{"compound": "orthorhombic RhIr2Pt6 intermetallic", "space_group": "Fmmm", "method": "r2SCAN", "saturation magnetization [T]": 0.32, "spin polarization P at the Fermi energy [%]": 15}
{"compound": "orthorhombic Sc5Ge2Te2", "space_group": "Cmce", "method": "r2SCAN", "saturation magnetization [T]": 0.12, "spin polarization P at the Fermi energy [%]": -13}